{"formula": "ZnAlON", "sg": "Pca21, #29", "xc": "r²SCANh", "theoretical least direct gap [eV]": 3.53, "density [g/cm³]": 4.64, "energy above competing phases [meV/atom]": 7}
{"formula": "LaMnTe4", "sg": "P4/nmm, #129", "xc": "r²SCAN+rVV10, for the best-conducting or the mean polarisation", "energy of the lowest plasmon for the best-conducting or the mean polarisation [eV]": 2.06}
{"formula": "PrBi2", "sg": "P21/c, #14", "xc": "r²SCAN+rVV10", "remark": "4f moments left out", "net magnetic moment [μB per atom]": 0.0}
{"formula": "DyTa7O19", "sg": "P-6c2, #188", "xc": "DFT-r2SCAN", "formation energy [eV per atom]": -3.2}
{"formula": "TlPS4", "sg": "I-4, #82", "xc": "DD-r²SCANH with spin-orbit coupling", "excess of the least direct gap over the band gap by DD-r2SCANH [eV]": 0.00}
{"formula": "Ni2Pd3O8", "sg": "R-3m", "xc": "r²SCAN+U", "formation energy [eV per atom]": -0.8}
{"formula": "Cu24MgAl7S32", "sg": "Cm, #8", "xc": "DFT-r2SCAN", "density [g/cm³]": 3.99, "energy above competing phases [meV/atom]": 14, "cohesive energy [eV/atom]": 3.98, "states at Fermi level [per eV per atom]": 0.68}
{"formula": "CsB2As4", "sg": "I222", "xc": "DFT-HSE06", "net magnetic moment [μB per atom]": 0.0}
{"formula": "Cu3In8GaSe14", "sg": "P1, #1", "xc": "DFT-HSE06", "theoretical band gap [eV]": 1.6}
{"formula": "CuNi3O4", "sg": "I4/mcm, #140", "xc": "r²SCANh", "net magnetic moment [μB per atom]": 0.0}
{"formula": "ZrZnGa4Al10", "sg": "P4/mmm, #123", "xc": "DFT-r2SCAN", "bulk modulus [GPa]": 93}
{"formula": "SiO2", "sg": "I-42d", "case": "temperature: 600", "xc": "Boltzmann equation in r²SCAN", "mean lattice thermal conductivity in r2SCAN at 600 K [W/(m K)]": 4.9, "lattice thermal conductivity in its worst direction at 600 K by the Boltzmann equation in r2SCAN [W/(m K)]": 4.84, "ratio of the best direction's lattice thermal conductivity to the worst's at 600 K by the Boltzmann equation in r2SCAN": 1.01, "mean width of the phonons, as a share of their frequency, at 600 K by the Boltzmann equation in r2SCAN [%]": 5.90, "share of the lattice thermal conductivity that is tunnelling between modes at 600 K by the Boltzmann equation in r2SCAN [%]": 16.00}
{"formula": "YHf2N", "sg": "P63/mmc, #194", "xc": "DFT-r2SCAN", "bulk modulus [GPa]": 107}
{"formula": "LiCu2TaS4", "sg": "P-42m, #111", "case": "(001)-oriented surface", "xc": "DFT-r2SCAN", "ionization potential [eV]": 3.9}
{"formula": "BaCdZnSb2", "sg": "Pnma, #62", "xc": "HSE06+D3", "theoretical least direct gap [eV]": 0.43}
{"formula": "Ta16B15", "sg": "Cmm2, #35", "xc": "DFT-r2SCAN", "bulk modulus [GPa]": 291}
{"formula": "RbSnSb", "sg": "P63mc", "xc": "DFT-HSE06", "volume [Å³ per atom]": 39}
{"formula": "Ca2ZnAs2", "sg": "Cmc21, #36", "xc": "TASK", "theoretical excess of the least direct gap over the band gap in TASK [eV]": 0.14}
{"formula": "GaMoO3", "sg": "P63/mmc, #194", "case": "temperature: 300, grain: 20", "xc": "Boltzmann equation in r²SCAN+U", "mean width of the phonons, as a share of their frequency, at 300 K by the Boltzmann equation in r2SCAN+U [%]": 0.85, "share of the lattice thermal conductivity that is tunnelling between modes at 300 K by the Boltzmann equation in r2SCAN+U [%]": 0.54}
{"formula": "MnZnAl3Sb3Te2", "sg": "R3m, #160", "xc": "r²SCAN+rVV10", "shear modulus [GPa]": 24, "Young's modulus [GPa]": 63}
{"formula": "Sr3SiO5", "sg": "P4/ncc, #130", "xc": "r²SCAN0", "theoretical band gap [eV]": 6.8}
{"formula": "Ag2Co2In(PO4)3", "sg": "C2/c, #15", "xc": "r²SCAN+U", "formation energy [eV per atom]": -1.9}
{"formula": "alpha-GeTe", "sg": "R3m, #160", "case": "temperature: 600, bands: hse06, carriers: electrons, doping: 19", "xc": "AMSET without the carriers' screening of phonons (r²SCAN's bands fitted to HSE06's, with spin-orbit coupling)", "rate at which polar phonons scatter electrons in the pure crystal at 600 K [per ps]": 29.6, "Seebeck coefficient with 10¹⁹ electrons per cm³ at 600 K by AMSET [μV/K]": -313}
{"formula": "Bi6TaO12", "sg": "R-3, #148", "xc": "r²SCAN+rVV10, for the best-conducting or the mean polarisation", "energy of the lowest plasmon for the best-conducting or the mean polarisation [eV]": 0.87}